DFT results

Calculations on the gas-phase reaction Al(CH2CHCH2)(N(CH3)2)2 → Al(CH2CHCH)(N(CH3)2) + HN(CH3)2 with rev-vdW-DF2//PBE0-D3(BJ) (remark: not checked against measurements) yield an enthalpy of reaction at 298 K of 161.4 kJ/mol.

With PBEsol on r2SCAN+rVV10 geometries, we obtain for a free-standing brookite TiO<sub>2</sub>(001) slab with 6 cation layers (Miller indices referred to a 9.2 × 5.4 × 5.1 Å cell, 5 H<sub>2</sub>O adsorbed per 50 Å² surface cell on each side) (remark: not checked against measurements; these methods wrongly put other TiO2 phases below rutile) a total energy referenced to the bulk P42/mnm rutile phase and isolated H<sub>2</sub>O molecules (T = 0 K) of -177.3 meV per cation and an E<sub>rel</sub> of the parent bulk (ref. bulk rutile, P42/mnm) of -41.9 meV per cation.

Calculations on one H2 molecule on free-standing monolayer h-BN with a single B vacancy (physically adsorbed) with RPBE-D3(0) on r2SCAN+rVV10 geometries (remark: the molecule can also react with the sheet) yield a total spin magnetic moment of 1 Bohr magnetons, a size of the largest atomic moment that opposes the main one (in its PAW sphere) of 0.42 μB and a size of the largest atomic moment (in its PAW sphere) of 0.53 μB.

Calculations on hydrolytic Si–O bond scission in water for the SiH<sub>2</sub>(OH)–OSiH<sub>3</sub> cluster model of hydrogen silsesquioxane (HSQ) (+3 explicit H2O, pure H2O, associative) with DLPNO-CCSD(T)/CBS//B3LYP-D4 plus ωB97M-V/SMD solvation (remark: this method missed its lab check; in ωB97M-V/SMD it lies below a neighboring minimum, so is no barrier from that side) yield a ΔG‡(TS1) relative to separated reactants (Si–O formation + 2 H transfers, 25 °C) of 89.8 kJ/mol and a Gibbs free energy of TS2 (Si–O bond cleavage with H transfer) relative to the separated reactants at 25 °C of 87.0 kJ/mol.

Calculations on the 4-cation-layer free-standing (110) slab of α-PbO<sub>2</sub>-structured GeO<sub>2</sub> (Pbcn) (Miller indices referred to a 4.3 × 5.3 × 4.8 Å cell, clean surface) with r2SCAN+rVV10 (remark: the same calculation in HSE06 missed its lab check; the k-mesh can miss a band edge) yield an ionization energy from the bulk VBM averaged over both surfaces of 8.30 eV.

With r2SCAN+rVV10, we obtain for the etch step (*O)SiF3 + H2O(g) → *OH + SiF3(OH)(g) (H2O breaking the last Si-O back bond; once the site has reacted with 1 HF) on amorphous SiO2 with 4.1 OH per nm² (at a site where one Si atom starts bonded to F at 1.56, F at 1.57, F at 1.57, O at 1.59 Å, 1.45 nm² cell) (remark: one patch of a glass that a learned potential made; one site of one small amorphous model; the surface is metastable, as it has a lower form) a Si-O separation at the saddle point (bond formed in the reaction) of 1.68 Å, an O-H separation at the saddle point (bond formed in the reaction) of 1.26 Å, an interatomic O-H distance in the activated complex (bond cleaved by the reaction) of 1.16 Å, an interatomic Si-O distance in the activated complex (bond cleaved by the reaction) of 2.02 Å and a lower bound on the imaginary frequency of the transition state of 1036 cm-1.

With optB88-vdW//rev-vdW-DF2, we obtain for PF<sub>3</sub> adsorbed on O-precovered Ru(0001) with 7.5 O atoms per nm² (slab area 1.59 × 10⁻¹⁴ cm² per cell) (remark: the same calculation in rev-vdW-DF2 missed its lab check on clean surfaces; the clean surface's cell may differ in width) an adsorption energy penalty vs. the clean surface (positive = weaker binding) of 0.18 eV.

Calculations on fcc Al(111) with 8.1 nm⁻² of O, randomly deposited and then annealed (averaged over 2 configurations, surface cell area 111 Å²) with DFT-r2SCAN (remark: not checked against measurements) yield a share of surface-reflected electrons that conserve k∥ of 0.31 and an interband reflection fraction for electrons of 0.11.

Calculations on tetragonal (P42/nmc) HfO2 with W on 6.25% of the cation sites and compensating vacancies on 3.12% of the cation sites (stress-free, one quasi-random Hf29W2O64 cell) with DFT (LDA) (remark: not checked against measurements; the tetragonal cell is distorted, and is tetragonal only on average) yield a pseudocubic short-axis length of 5.012 Å, a length of the middle pseudocubic axis of 5.026 Å and a longest cell edge in the pseudocubic setting of 5.148 Å.

With HSE06 (relaxed in HSE06), we obtain for O_i defect in amorphous In-Ga oxide, cation ratio In:Ga = 1:2 (at a site where it rests at charge 0 as a peroxide ion, with O bonded to Ga at 1.95 Å, In at 2.31 Å, In at 2.54 Å, and O bonded to In at 2.19 Å, In at 2.22 Å, In at 2.49 Å) (remark: a learned potential made the glass; not checked against measurements, and a related check on crystals missed; one site in one model) a correlation energy U of 0.12 eV.

With PBE0-D3(BJ)//ωB97X-D3(BJ), we obtain for the gas-phase dissociative ionization e⁻ + Hf(NMe2)3(NEtMe) → Hf(NMe2)2(NEtMe) + NMe2⁺ + 2 e⁻ (remark: not checked against measurements; a ground state's spin is unsure; the ion is taken intact, though it has a lower isomer) a thermochemical threshold E<sub>th</sub>(0 K) of 12.66 eV.

With PBEsol + Boltzmann transport with a constant relaxation time, we obtain for hexagonal ZrP [P63/mmc] (r2SCAN structure) (remark: the same calculation in r2SCAN missed its lab check on Hall coefficients for a constant mean free path) an ordinary Hall coefficient for B ∥ a and ω<sub>cτ</sub> ≪ 1 at 295 K (R<sub>H</sub> < 0 for electrons) of -15.3 ×10⁻¹⁰ m³/C, a R<sub>H</sub> (ordinary, B → 0, B ∥ c, T = 295 K, negative if electron-like) of -6.93 ×10⁻¹⁰ m³/C and a directionally averaged low-field Hall coefficient R<sub>0</sub> at T = 295 K of -12.5 ×10⁻¹⁰ m³/C.